Q: What does ωB97M-V//ωB97X-D3(BJ) give for gas-phase CHBrI fragmenting into CHBr and atomic iodine (remark: not checked against measurements; a ground state's spin is unsure)?
A: The bond dissociation energy at 0 K is 2.30 eV.

Q: What does r²SCAN+rVV10 give for the reaction O-H* + O-Hf(MeCp)2(OMe)* → (O)2Hf(MeCp)2* + MeOH (later ligand exchange; following O-H* + Hf(MeCp)2Me(OMe) → O-Hf(MeCp)2(OMe)* + CH4; the grafted Hf is bonded to one O of the surface) on amorphous SiO2 with 4.1 OH per nm² (1.45 nm² cell) (remark: one patch of a glass that a learned potential made)?
A: The length of the newly formed Hf-O bond in the product is 2.08 Å.

Q: What does optB88-vdW//rev-vdW-DF2 give for CH3CH(ads) → CH2CH(ads) + H(ads) on the Rh(111) surface (remark: not checked against measurements)?
A: The reaction energy for separately adsorbed reactants and products is -0.02 eV.

Q: What does HSE06 give for magnesium in an interstitial position (Mg_i) in Si (silicon) (lowest formation energy configuration for each q) (remark: unreliable, as a carrier is only weakly bound)?
A: The biaxial strain coefficient of the formation energy, (001) plane, tensile strain positive, charge state q = 0 is -78 meV/% and the ∂E_form/∂ε for [110] uniaxial loading with free lateral relaxation, tensile strain positive, charge 0 is -37 meV/%.